Calculated properties

Crystal & System & Theory & Remark & Result \\
\hline
Ge-doped polar orthorhombic (Pca2_1) ZrO2 with Ge on 6.25% of cation sites, the dopants filling adjacent cation planes normal to the polar phase's c axis in turn & uniform switching with interconversion of polar and spacer layers, Zr30Ge2O64 supercell, no external stress & r²SCAN+rVV10 & - & volume per cation site (TS) 33.86 Å^3; calculated electronic band gap (at the transition state) 4.50 eV \\
Sc/Cl co-substituted tetragonal ZrO2 of space group P42/nmc, with Sc on 3.12% of cation sites and Cl on 1.56% of anion sites & relaxed lattice parameters and positions (zero stress), one Zr31ScO63Cl SQS, no configurational averaging & r²SCAN+rVV10 & - & cell volume per cation 34.17 Å^3 \\
polar orthorhombic (Pca21) ZrO2 with Al on 12.5% of the cation sites and Nb on 12.5% of the cation sites & stress-free, one quasi-random Zr24Al4Nb4O64 cell, lowest unconstrained path found for polarization reversal in 32 formula units & r²SCAN+rVV10 & - & volume per cation site (TS) 33.48 Å^3; calculated electronic band gap (at the transition state) 3.35 eV \\
w-Al0.75Sc0.25N with 4.17% P on the anion sublattice & relaxed lattice parameters and positions (zero stress), one Al36Sc12P2N46 SQS, no configurational averaging & r²SCAN+rVV10 & - & cell volume per cation 23.05 Å^3; axial ratio c/a 1.548; mean wurtzite internal parameter u 0.3921 \\
planar-constrained hexagonal h-AlN with 8.33% of the cations replaced by B & lattice-matched in plane to wurtzite (0001), biaxially strained by -1%, one SQS supercell (Al44B4N48) & r²SCAN+rVV10 & - & cell volume per cation 18.52 Å^3; axial ratio c/a 1.536; in-plane film stress, averaged over the two in-plane directions (tensile > 0) -33.0 GPa \\
HfO2 in the tetragonal P42/nmc structure with Yb replacing 12.5% of the cations, charge-balanced by vacancies on 3.12% of the O sites & relaxed lattice parameters and positions (zero stress), one Hf28Yb4O62 SQS, no configurational averaging & r²SCAN+rVV10 & the tetragonal cell is distorted, and is tetragonal only on average & cell volume per cation 33.20 Å^3 \\
wurtzite AlN with 4.17% Cr on the cation sublattice & fully relaxed, one Al46Cr2N48 SQS, lowest unconstrained polarization switching pathway found for 48 f.u. & r²SCAN+rVV10 & - & volume per cation site (TS) 21.27 Å^3; c/a (TS) 1.608; calculated electronic band gap (at the transition state) 0.88 eV \\
calcium-doped ZrO2, antipolar orthorhombic phase (Pbca), 6.25% of cation sites doped, 3.12% of oxygen sites vacant as compensation & relaxed lattice parameters and positions (zero stress), one Zr30Ca2O62 SQS, no configurational averaging & r²SCAN+rVV10 & - & cell volume per cation 34.01 Å^3 \\
wurtzite Al0.67Sc0.33N with 8.33% Ga on the cation sublattice & (0001) film biaxially strained by -2%, one Al28Sc16Ga4N48 SQS, P reversal in 48 f.u., lowest path found, path unconstrained & r²SCAN+rVV10 & - & volume per cation site (TS) 23.13 Å^3; c/a (TS) 1.629; calculated electronic band gap (at the transition state) 3.58 eV \\
polar orthorhombic (Pca21) HfO2 with Cd on 3.12% of the cation sites and compensating vacancies on 1.56% of the O sites & stress-free, one quasi-random Hf31CdO63 cell, uniform polarization reversal with oxygen crossing the cation planes, through Pbcm & r²SCAN+rVV10 & - & volume per cation site (TS) 32.49 Å^3; calculated electronic band gap (at the transition state) 3.27 eV \\
strontium-doped HfO2, antipolar orthorhombic phase (Pbca), 3.12% of cation sites doped, 1.56% of oxygen sites vacant as compensation & +3% biaxial strain relative to the polar phase's (111) plane, lowest-energy orientation for this phase, one Hf31SrO63 SQS cell & r²SCAN+rVV10 & - & cell volume per cation 34.48 Å^3; in-plane film stress, averaged over the two in-plane directions (tensile > 0) 10.5 GPa \\
Ca/Ta co-doped tetragonal ZrO2 (P42/nmc) with 3.12% Ca and 6.25% Ta on the cation sites & relaxed lattice parameters and positions (zero stress), one Zr29Ta2CaO64 SQS, no configurational averaging & r²SCAN+rVV10 & - & cell volume per cation 33.59 Å^3 \\